aluminum arsenide (AlAs) (F-43m) (under hydrostatic tension) was studied in r2SCAN meta-GGA, where its strain energy at 12% mean linear strain equals 482.0 meV per atom, its strain energy at 14% mean linear strain equals 616.9 meV per atom, its strain energy at 16% mean linear strain equals 758.1 meV per atom, its strain energy at 18% mean linear strain equals 903.5 meV per atom and its strain energy at 20% mean linear strain equals 1051.1 meV per atom.

Within r2SCAN meta-GGA, an ordered alloy with Sc on 1 of 4 Ga sites in gallium nitride (GaN) (P63mc) (WZ, Ga3ScN4 cell, P3m1, net charge 0, full Sc (0001) planes, pure shear on the (10-10)[-12-10] slip system, other σij relaxed) (remark: a metastable form, as the cell has a lower one with no load) is found to have a stored elastic energy under 21% shear deformation of 132.8 meV per atom, a stored elastic energy under 23.1% shear deformation of 154.7 meV per atom, a stored elastic energy under 24.5% shear deformation of 169.3 meV per atom, a stored elastic energy under 26.2% shear deformation of 187.3 meV per atom and a stored elastic energy under 28% shear deformation of 204.9 meV per atom.

Within r2SCAN meta-GGA, titanium disilicide (TiSi2) (Cmcm) (C49 phase (a < c < b setting), uniaxial tensile stress along [001], all other stress components relaxed) is found to have a stored elastic energy at 1% elongation of 1.2 meV per atom, a stored elastic energy at 2.5% elongation of 7.6 meV per atom, a stored elastic energy at 5% elongation of 29.5 meV per atom, a stored elastic energy at 7.5% elongation of 63.7 meV per atom, a stored elastic energy at 10% elongation of 106.6 meV per atom and a stored elastic energy at 12.5% elongation of 155.0 meV per atom.

Within r2SCAN meta-GGA, aluminum nitride (AlN) (F-43m) (pure shear stress on the (111) plane in the [-1-12] direction) (remark: past the first instability in r2SCAN) is found to have a stored elastic energy under 21% shear deformation of 173.3 meV per atom, a stored elastic energy under 24.5% shear deformation of 240.6 meV per atom, a stored elastic energy under 28% shear deformation of 317.3 meV per atom, a stored elastic energy under 31.5% shear deformation of 401.2 meV per atom, a stored elastic energy under 35% shear deformation of 489.4 meV per atom and a stored elastic energy under 38.5% shear deformation of 577.5 meV per atom.

ruthenium monosilicide (RuSi) (Pm-3m) (strained along the (111) plane normal, no lateral cell relaxation) was studied in r2SCAN meta-GGA (remark: past the first instability in r2SCAN), where its stored elastic energy at 27% elongation equals 517.6 meV per atom, its stored elastic energy at 30% elongation equals 594.9 meV per atom, its stored elastic energy at 33% elongation equals 672.2 meV per atom, its stored elastic energy at 36% elongation equals 749.7 meV per atom, its stored elastic energy at 39% elongation equals 827.2 meV per atom and its stored elastic energy at 42% elongation equals 904.7 meV per atom.

Within r2SCAN meta-GGA, Ti5Si3 (P63/mcm) (Mn5Si3-type structure, in shear on (01-10) along [2-1-10], other stresses relaxed) (remark: run without spin, though a magnetic state lies lower at the highest stress) is found to have a stored elastic energy under 21% shear deformation of 195.3 meV per atom, a stored elastic energy under 24.5% shear deformation of 262.5 meV per atom, a stored elastic energy under 28% shear deformation of 337.0 meV per atom and a stored elastic energy under 29.8% shear deformation of 375.2 meV per atom.

Within r2SCAN meta-GGA, an ordered alloy with Sn on 1 of 8 In sites in indium phosphide (InP) (F-43m) (electrically neutral F-43m cell of In7SnP8, tensile test along [111], fully relaxed apart from the imposed strain) is found to have a stored elastic energy at 1% elongation of 0.5 meV per atom, a stored elastic energy at 2.5% elongation of 3.5 meV per atom, a stored elastic energy at 5% elongation of 15.2 meV per atom, a stored elastic energy at 7.5% elongation of 35.3 meV per atom, a stored elastic energy at 10% elongation of 63.4 meV per atom and a stored elastic energy at 12.5% elongation of 98.1 meV per atom.

Within r2SCAN meta-GGA, Ti2AlN (P63/mmc) (MAX phase, tensile loading along [0001] under uniaxial-stress conditions) is found to have a stored elastic energy at 1% elongation of 1.1 meV per atom, a stored elastic energy at 2.5% elongation of 6.8 meV per atom, a stored elastic energy at 5% elongation of 26.2 meV per atom, a stored elastic energy at 7.5% elongation of 56.9 meV per atom, a stored elastic energy at 10% elongation of 97.3 meV per atom and a stored elastic energy at 12.5% elongation of 145.4 meV per atom.

rhodium (Rh) (Fm-3m) (pure shear stress on the (001) plane in the [110] direction) was studied in r2SCAN meta-GGA, where its stored elastic energy under 1.4% shear deformation equals 1.7 meV per atom, its stored elastic energy under 3.5% shear deformation equals 10.3 meV per atom, its stored elastic energy under 7% shear deformation equals 40.4 meV per atom and its stored elastic energy under 10.5% shear deformation equals 87.8 meV per atom.

Ti2AlC (P63/mmc) (MAX phase, tensile loading along [2-1-10] under uniaxial-stress conditions) was studied in r2SCAN meta-GGA, where its stored elastic energy at 15% elongation equals 217.7 meV per atom, its stored elastic energy at 17.5% elongation equals 281.2 meV per atom, its stored elastic energy at 20% elongation equals 347.8 meV per atom, its stored elastic energy at 21.2% elongation equals 381.1 meV per atom and its stored elastic energy at 22.5% elongation equals 412.0 meV per atom.

pentamolybdenum trisilicide (Mo5Si3) (I4/mcm) (W5Si3-type, uniaxial tension along [110], other stress components relaxed) was studied in r2SCAN meta-GGA (remark: past the first instability in r2SCAN), where its stored elastic energy at 12.5% elongation equals 175.9 meV per atom, its stored elastic energy at 15% elongation equals 232.5 meV per atom, its stored elastic energy at 17.5% elongation equals 290.2 meV per atom, its stored elastic energy at 20% elongation equals 347.4 meV per atom and its stored elastic energy at 22.5% elongation equals 402.9 meV per atom.

Within r2SCAN meta-GGA, tantalum trialuminide (TaAl3) (I4/mmm) (D0₂₂, shear (001)/[010], all other stress components relaxed) is found to have a stored elastic energy under 1.4% shear deformation of 1.1 meV per atom, a stored elastic energy under 3.5% shear deformation of 7.0 meV per atom, a stored elastic energy under 7% shear deformation of 27.4 meV per atom, a stored elastic energy under 10.5% shear deformation of 60.2 meV per atom, a stored elastic energy under 14% shear deformation of 103.5 meV per atom and a stored elastic energy under 17.5% shear deformation of 154.9 meV per atom.